thermal ALD of CuAl2 on Al-terminated θ-CuAl2(001) from Cu(dmap)2, then AlH(CH3)2, doses: 10 Pa for 2 s then 100 Pa for 10 s, with 5 s purges, dmap: 1-dimethylamino-2-propoxide / a mean-field microkinetic model on optB88-vdW//rev-vdW-DF2 (worse than guessing on published processes) (remark: this model missed its lab check; the precursor already loosens a ligand as it lands; the model has no sink for the precursor's carbon, so any that stays limits growth; saturation is unsure, as dense layers rebuild the surface; no growth of CuAl2, with solid AlN favoured; that may be false, as this functional puts deposition too far uphill; the co-reactant alone keeps depositing its own metal) / net growth per cycle (GPC) of Al at 100 °C 0.00 atoms/nm² / net growth per cycle (GPC) of Cu at 100 °C 0.00 atoms/nm²
thermal ALD of Al3Sc on Al/Sc-terminated Al3Sc(111) from Sc(MeCp)3, then Al(CH3)3, doses: 10 Pa for 2 s then 100 Pa for 10 s, with 5 s purges / a mean-field microkinetic model on rev-vdW-DF2 (worse than guessing on published processes) (remark: this model missed its lab check; growth from the precursor alone may be false; the precursor already loosens a ligand as it lands; the model has no sink for the precursor's carbon, so any that stays limits growth; no growth of Al3Sc, with solid C favoured; that may be false, as this functional puts deposition too far uphill) / net growth per cycle (GPC) of Al at 100 °C 0.00 atoms/nm² / net growth per cycle (GPC) of Sc at 100 °C 0.00 atoms/nm² / net growth per cycle (GPC) of Al at 200 °C 0.00 atoms/nm² / net growth per cycle (GPC) of Sc at 200 °C 0.00 atoms/nm²
thermal ALD of RhAl on Al/Rh-terminated RhAl(110) from RhCp(CO)2, then Al(N(CH3)2)3, then H2, doses: 10 Pa for 2 s then 100 Pa for 10 s then 100 Pa for 10 s, with 5 s purges / a mean-field microkinetic model on r2SCAN+rVV10//rev-vdW-DF2 (worse than guessing on published processes) (remark: this model missed its lab check; the model has no sink for the precursor's carbon, so any that stays limits growth; self-limited growth) / net growth per cycle (GPC) of Al at 100 °C 0.23 atoms/nm² / net growth per cycle (GPC) of Rh at 100 °C 0.23 atoms/nm²
Al3Ti film grown by thermal ALD from successive TiF4, Al(CH3)3 and H2 exposures, in that order, on Al-terminated Al3Ti(110), doses: 10 Pa for 2 s then 100 Pa for 10 s then 100 Pa for 10 s, with 5 s purges / a mean-field microkinetic model on rev-vdW-DF2 (worse than guessing on published processes) (remark: this model missed its lab check; saturation is unsure, as dense layers rebuild the surface; growth, with solid C favoured; the amount may depend on the film's assumed reach; the co-reactant alone keeps depositing its own metal; the outcome rests on a by-product's vapour pressure, which is very unsure) / net growth per cycle (GPC) of Al at 400 °C 1.9 atoms/nm² / net growth per cycle (GPC) of Ti at 400 °C 0.61 atoms/nm²